Simulation summary

formula, space group, system, functional, density of states N(E) averaged over approximately E_F ± 0.4 eV [states/eV per atom]
MgCu9Sn2, "R-3m, rhombohedral", "Zn_{Cu} defect (site 1 of 3), with 11.1% zinc", DFT-LDA, 0.315